Simulation summary

Within RPBE//r2SCAN+rVV10, the etch step (*Si)3Si• + XeF2(g) → (*Si)3SiF + XeF(g) (the dangling bond taking F from XeF2) on Si(111) terminated with one F per outermost Si atom (surface area of 1.15 nm² per cell) (remark: not checked against measurements) is found to have a reactant adsorption energy before reaction (negative means binding) of 0.29 eV, a reaction energy from the separated reactants to the separated products of -2.86 eV, an energy change from the separated reactants to the products as adsorbed, desorption not included of -2.80 eV and a desorption energy of the gaseous reaction product of -0.06 eV.
Within rev-vdW-DF2//r2SCAN+rVV10, the reaction O-MoCl4* + MeOH → O-MoCl3(OMe)* + HCl (co-reactant's ligand exchange; following O-H* + MoCl5 → O-MoCl4* + HCl; the grafted Mo is bonded to one O of the surface) on α-cristobalite SiO2(101) with 4.9 single silanols per nm² (1.63 nm² cell) (remark: not checked against measurements) is found to have a reactant adsorption energy (negative if bound) of -1.06 eV, a reaction energy from separated reactants to separated products of 0.10 eV, a reaction energy for the lowest-energy site found, between separated reactants and separated products of -0.46 eV, an E_rxn with the gaseous product still adsorbed, relative to the separated reactants of -0.45 eV and an energy cost of desorbing the gaseous product from the surface of 0.55 eV.